HSE06+D3 gives tetragonal AgH4WNSe4 (I-4, No. 82) a V/N of 19 Å3/atom. PET-MAD-S 1.6+D3(BJ) (machine-learned potential) predicts that monoclinic K2TeBr4I2 (C2/m, No. 12) has a V/N of 36 Å3/atom. r2SCAN+D3(BJ) gives monoclinic ZrSeTe (P21/m, No. 11) (8 GPa) a V/N of 24 Å3/atom. r2SCAN+rVV10 predicts that monoclinic PtVMoS6 (Cm, No. 8) has a V/N of 18 Å3/atom. SevenNet-l3i5 (machine-learned potential) gives ZnIn2S2TeSe (P1) a V/N of 28 Å3/atom. r2SCAN predicts that rhombohedral Ge3Si3N8 (R3, No. 146) has a V/N of 10 Å3/atom. HSE06 gives orthorhombic Nb6Mg3Ag (Amm2, No. 38) a V/N of 19 Å3/atom. r2SCAN+D3(BJ) gives trigonal In5Ga3Se7S (P3m1, No. 156) (0.5 GPa) a V/N of 27 Å3/atom.